Computed values

| Crystal | Case | Method | Remark | Result |
|---|---|---|---|---|
| bare monoclinic-phase HfO2 (001) substrate | Cl atom (bonded to Ta, and to 2 Hf of the surface) of intact adsorbed TaCl5, θ = 0.95 nm⁻² | HSE06 ΔSCF on r2SCAN+rVV10 geometries | its lab check passed, but had no case like this; the surface is metastable, as it has a lower form; at best metastable, as a reacted form is lower | binding energy E_b of the chlorine 2p3/2 level with respect to the vacuum level of the surface without adsorbates (calibrated to one measured line) 205.14 eV |
| pristine tungsten (110) substrate | Cl atom (in Cl3Si; bonded to Si, and to W of the surface; one of 2 alike) of the adsorbed product of the step SiCl4 → SiCl3* + Cl*, θ = 0.88 nm⁻² | PBEsol ΔSCF on r2SCAN+rVV10 geometries | its lab check passed, but had no case like this; the product may have lower forms | binding energy of the Cl 2p3/2 photoemission line (zero at the Fermi level, calibrated using one measured line) 199.31 eV |
| clean GaN(10-10) slab | Cl atom (bonded to Ga of the surface) of reacted Si2Cl6 (split into Cl4Si2 (on Ga and N) and 2 × Cl (on Ga)), θ = 1.01 nm⁻² | PBEsol ΔSCF on r2SCAN+rVV10 geometries | its lab check passed, but had no case like this; other products may be lower | binding energy E_b of the chlorine 2p3/2 level with respect to the vacuum level of the surface without adsorbates (calibrated to one measured line) 202.89 eV |
| Si0.5Ge0.5(100)-(2×1):H with one H per dimer atom | Cl atom (in Cl3Ga; bonded to Ga, and to Si of the surface) of reacted GaCl3 (inserted into a surface Ge-Si bond), θ = 0.82 nm⁻² | r2SCAN ΔSCF on r2SCAN+rVV10 geometries | its lab check passed, but had no case like this; one random arrangement of the alloy; other products may be lower | binding energy E_b of the chlorine 2p3/2 level with respect to the vacuum level of the surface without adsorbates (calibrated to one measured line) 204.43 eV |
| hydroxylated alpha-phase Al2O3 (0001) with 15.3 × 10¹⁴ bridging OH groups per cm² | Cl atom (in Cl3Ta; bonded to Ta) of the adsorbed product of the step O-H* + O-TaCl4* → (O)2TaCl3* + HCl (earlier: TaCl5 binds at O-H and loses Cl as HCl), θ = 0.73 nm⁻² | PBEsol ΔSCF on r2SCAN+rVV10 geometries | its lab check passed, but had no case like this; the product may have lower forms | binding energy E_b of the chlorine 2p3/2 level with respect to the vacuum level of the surface without adsorbates (calibrated to one measured line) 203.23 eV |
| 0.25 ML O(hcp)/Ru(0001)-(2×2) | Cl atom (bonded to Nb, and to Ru of the surface; one of 2 alike) of intact adsorbed NbCl5, θ = 0.99 nm⁻² | PBEsol ΔSCF on r2SCAN+rVV10 geometries | its lab check passed, but had no case like this | binding energy of the Cl 2p3/2 photoemission line (zero at the Fermi level, calibrated using one measured line) 198.60 eV |
| Ir(111), with a quarter layer of O in fcc hollows (2×2) | Cl atom (in ClSn; bonded to Sn) of reacted SnCl4 (split into ClSn (on Ir) and 3 × Cl (on Ir)), coverage 0.98 per nm² | r2SCAN ΔSCF on r2SCAN+rVV10 geometries | its lab check passed, but had no case like this; other products may be lower | binding energy of the Cl 2p3/2 photoemission line (zero at the Fermi level, calibrated using one measured line) 197.74 eV |
| hydroxylated wurtzite ZnO(0001) surface with 5.6 OH per nm² in bridge sites | Cl atom (bonded to Hf) of intact adsorbed HfCl4, θ = 0.92 nm⁻² | r2SCAN ΔSCF on r2SCAN+rVV10 geometries | its lab check passed, but had no case like this; the slab has an unscreened polarization field; the slab's own field lowers the top's lines by roughly 0.2 eV against the substrate's; a bond of the surface opens | binding energy E_b of the chlorine 2p3/2 level with respect to the vacuum level of the surface without adsorbates (calibrated to one measured line) 202.55 eV |